Computed values

r²SCAN predicts that Ge2 Se2 Sn1 Te1 (11-20) [P3m1] (8.3 Å thick film) has a calculated smallest direct gap of 1.071 eV.